DFT results

When a neutral Se vacancy (V_{Se}) (site 1 of 2) in KBiSe₂ [No. 160] (pure-element reservoirs, 28-atom supercell) is calculated with r2SCAN, the defect formation energy is 2.38 eV.
When Y₆Zn₃SiGe₂ [No. 12] is calculated with r2SCAN, the bulk modulus is 72 GPa.
We ran vdW-DF-C09 on Nb₂Rh(101) [No. 140] (slab thickness = 4.0 Å) and found that its work function is 3.93 eV.
When LuZnSn₂(100) [No. 129] (slab thickness = 6.4 Å) is calculated with LDA (remark: doubtful: it includes the strain energy of another functional's geometry), the surface energy is 1.17 J/m2.
When an Ir dopant on a Co site (Ir_{Co}) in Heusler VCo₂Ga (25% Ir-doped) is calculated with SCAN (remark: doubtful: the average over energy may be far from the value at the Fermi level itself, and can even change the other way), the spin polarisation near the Fermi level is 79.58 %.
When Na₆OTe₂(101̄0) [No. 164] (slab thickness = 5.9 Å) is calculated with HSE06, the calculated smallest direct gap is 1.567 eV.
When a Zn dopant on an Al site (Zn_{Al}) (next to 3 Ga, 2 Ge and 5 W) in W₃GaAl₃Ge₂ [No. 5] (substituted fraction x = 1/9) is calculated with N12, the density of states within about 0.4 eV of the Fermi level is 0.322 states/eV per atom.
We ran optPBE-vdW on a Mn dopant on a W site (Mn_{W}) in alpha-tungsten carbide (substituted fraction x = 1/18) (remark: doubtful: it includes the strain energy of another functional's geometry) and found that its substitution energy is 1.05 eV.
We ran r2SCAN on a Nb dopant on a Sc site (Nb_{Sc}) in ScCuGa₂ [No. 123] (substituted fraction x = 1/8) and found that its substitution energy is 0.38 eV.
When a neutral B vacancy (V_{B}) (site 1 of 5) in Al₃B₅N₅P₃ [No. 8] (32 atoms/cell) is calculated with DD-PBE0 (remark: doubtful: the cell, or its vacuum, may be too small for this result), the calculated widest gap near the Fermi level is 1.663 eV, the net spin moment of the cell is 0.500 μB and the largest spin moment on one atom is 0.084 μB.
When ordered PbS₀.₅Se₀.₅(110) [No. 141] (slab thickness = 4.2 Å) is calculated with LAK, the ionization energy is 4.90 eV.
We ran PBEsol+DMFT on a neutral Se vacancy (V_{Se}) (site 2 of 3) in La₃MnGaSe₇ [No. 173] (24 atoms/cell) (remark: not the ground state) and found that its largest lasting moment of a d shell in the paramagnet is 4.728 μB and its largest instantaneous moment of a d shell is 4.757 μB.
When Sr₂AuIn₃(010) [No. 8] (slab thickness = 7.3 Å) is calculated with PBEsol+D3(BJ), the work function is 3.55 eV.
When ZrPtGa₂(001) [No. 62] (slab thickness = 9.8 Å) is calculated with r2SCAN+SOC, the calculated band gap is 0.00 eV.
When BaAlSnH(112̄0) [No. 156] (slab thickness = 11.4 Å) is calculated with HSE06, the calculated band gap is 0.80 eV.
We ran r2SCAN on Ni₃Cu₄(001) [No. 12] (slab thickness = 10.4 Å) and found that its surface energy is 2.10 J/m2.
We ran r2SCAN+SOC on the (001) surface of RhPt2Pd8 [C2/m] (11.8 Å film) and found that its work function is 4.90 eV.
When an As dopant on a P site (As_{P}) in Ba₂AuP [No. 160] (substituted fraction x = 1/7) is calculated with PBEsol+D3, the calculated widest gap near the Fermi level is 0.739 eV and the calculated gap between filled and empty levels is 0.739 eV.
We ran PBEsol on an Ir dopant on a Co site (Ir_{Co}) in TiCoNiZn [No. 216] (substituted fraction x = 1/8) and found that its lattice constant a is 5.784 Å, its mean distance from the doped site to its 8 nearest neighbours is 2.563 Å and its change in volume per atom is 1.400 %.
We ran r2SCAN+D3(BJ) on Ca₃Lu₄O₉ [No. 146] and found that its energy of formation is -3.58 eV/atom.
We ran BEEF-vdW on Fe₅CoPtNi₅ [No. 8] (remark: doubtful: it includes the strain energy of another functional's geometry) and found that its energy of formation is -0.04 eV/atom.
We ran PBEsol on FeIr₂Zn [No. 123] and found that its density of states within about 0.4 eV of the Fermi level is 0.912 states/eV per atom and its largest spin moment on one atom is 2.172 μB.
We ran PET-MAD-S 1.6 (machine-learned potential) on CaScSe₂ [No. 166] and found that its shear modulus (Hill average) is 39.37 GPa, its Young's modulus (Hill average) is 98.71 GPa, its elastic constant C11 is 116.4 GPa, its elastic constant C12 is 33.44 GPa, its elastic constant C13 is 49.89 GPa and its elastic constant C33 is 101.5 GPa.
When Y₃Sc₃AsS₅ [No. 8] is calculated with HSE06, the volume is 19.7 Å³/atom.